Ag$_{2}$BeSnTe$_{4}$ (space group I$\bar{4}$) | DD-r2SCANH with spin-orbit coupling | DD-r2SCANH minimum direct gap minus fundamental gap: 0.07 eV
Mg$_{2}$S$_{3}$Zn (space group Cc) | DD-r2SCANH with spin-orbit coupling | DD-r2SCANH minimum direct gap minus fundamental gap: 0.00 eV
Ba$_{2}$O$_{8}$Sn$_{3}$ (space group C2/m) | DD-r2SCANH with spin-orbit coupling | DD-r2SCANH minimum direct gap minus fundamental gap: 0.54 eV
tetragonal CaTiO3 (space group I4/mcm) | DD-r2SCANH | DD-r2SCANH minimum direct gap minus fundamental gap: 0.02 eV
Ga$_{7}$Te$_{10}$ (space group R32) | DD-r2SCANH with spin-orbit coupling | DD-r2SCANH minimum direct gap minus fundamental gap: 0.06 eV
AlAsO3 (space group R-3) | DD-r2SCANH with spin-orbit coupling | DD-r2SCANH minimum direct gap minus fundamental gap: 0.65 eV
Ba2Zr7O16 (space group R-3) | DD-r2SCANH with spin-orbit coupling | DD-r2SCANH minimum direct gap minus fundamental gap: 0.23 eV
NaO$_{8}$Ta$_{3}$ (space group P2$_{1}$/m) | DD-r2SCANH with spin-orbit coupling | DD-r2SCANH minimum direct gap minus fundamental gap: 0.03 eV
Al$_{2}$MgN$_{4}$Sn (space group I$\bar{4}$2m) | DD-r2SCANH with spin-orbit coupling | DD-r2SCANH minimum direct gap minus fundamental gap: 0.00 eV
ordered InAs$_{0.5}$P$_{0.5}$ (space group P$\bar{4}$m2) | DD-r2SCANH with spin-orbit coupling | DD-r2SCANH minimum direct gap minus fundamental gap: 0.00 eV
BaGe$_{3}$O$_{4}$ (space group P$\bar{6}$2c) | DD-r2SCANH with spin-orbit coupling | DD-r2SCANH minimum direct gap minus fundamental gap: 0.00 eV
K$_{2}$Te$_{2}$Zn (space group Ibam) | DD-r2SCANH with spin-orbit coupling | DD-r2SCANH minimum direct gap minus fundamental gap: 0.22 eV
O$_{6}$Si$_{2}$Ti (space group C2/c) | DD-r2SCANH | DD-r2SCANH minimum direct gap minus fundamental gap: 0.03 eV
Bi$_{4}$CdO$_{8}$ (space group P$\bar{1}$) | DD-r2SCANH with spin-orbit coupling | DD-r2SCANH minimum direct gap minus fundamental gap: 0.25 eV
Al$_{2}$GeMgN$_{4}$ (space group I$\bar{4}$2m) | DD-r2SCANH with spin-orbit coupling | DD-r2SCANH minimum direct gap minus fundamental gap: 0.00 eV
TlAgTe (space group Pnma) | DD-r2SCANH with spin-orbit coupling | DD-r2SCANH minimum direct gap minus fundamental gap: 0.11 eV